We ran r2SCAN+rVV10 on NaAlP₈ (sodium aluminum phosphide) (C2, no. 5) and found that its volume is 19.2 Å³ per atom.
When Nb₅P₃N (P6₃/mcm, no. 193) is calculated with DFT (r2SCAN), the volume is 14.1 Å³ per atom.